Calculated properties

Compound & Symmetry & Case & Method & Remark & Result \\
\hline
rocksalt indium monophosphide & Fm-3m & Ir_{In}, 12.5% Ir & optB88-vdW & - & DOS within ~0.4 eV of EF 0.600 states/eV per atom \\
Mn-Co-Pt-Al compound MnCoPtAl & F-43m & (110) slab, 8.4 Å film & r²SCAN & - & specific surface energy 2.1 J/m² \\
Mg-Zr-Pd compound MgZrPd2 & P4/mmm & (110) slab, 6.8 Å film & optB88-vdW & - & electron work function 4.2 eV \\
Cs2CeI5Br & Cm & - & SOGGA & - & mixing enthalpy with respect to P-3m1 Cs2CeBr6 and P-3m1 Cs2CeI6 2.447 meV atom⁻¹ \\
Au3Al2 & Pnma & Ag substituting for Au (next to 6 Al and 4 Au), 1 in 24 & GGA-PBEsol & - & energy of substitution 0.7 eV \\
calcium zinc germanide (CaZnGe) & P63/mmc & (11-20) slab, 6.4 Å film & HSE & - & electron work function 4.1 eV \\
Ti-Mo-Bi compound Ti4MoBi & C2/m & (010) slab, 3.4 Å film & r²SCAN & - & electron work function 3.6 eV \\
Ta5Rh4Pt & P4/mmm & - & GGA-PBEsol & - & bulk elastic modulus 262 GPa \\
HfZrIr2W2 & Imm2 & - & MACE-MPA-0 (machine-learned potential) & - & formation energy -0.5 eV/atom \\
titanium manganese oxide (TiMnO4) & Cccm & neutral V_{Ti}, 36-atom cell & HSE & doubtful & net magnetic moment of the simulation cell (spin only) 14 Bohr magnetons; maximum spin magnetic moment on a single atom 2.738 Bohr magnetons \\
Al1 As2 In3 P2 & C2 & - & r2SCAN+D4 & - & calculated largest energy gap near the Fermi level 1.213 eV; calculated highest occupied to lowest unoccupied eigenvalue gap 1.213 eV \\
Mg-Rh-Al compound Mg2Rh2Al & P4/mbm & - & DFT-LDA & - & calculated band gap 0.0 eV \\
Sr-Ir-In compound SrIr2In2 & I4/mmm & (100) slab, 9.0 Å film & MVS & doubtful & DOS within ~0.2 eV of EF 0.389 states/eV per atom \\
IrCo7Ni2 & C2/m & (100) surface, 6.2 Å film & HSE & - & calculated band gap 0.0 eV \\
Ca2 I1 N1 & P63/mmc & - & HSE & - & calculated largest energy gap near the Fermi level 3.438 eV; calculated highest occupied to lowest unoccupied eigenvalue gap 3.438 eV \\
strontium calcium iodide (Sr2CaI6) & C2/m & nanosheet, 1 layer & vdW-DF2 & - & CBM depth below vacuum 2.8 eV \\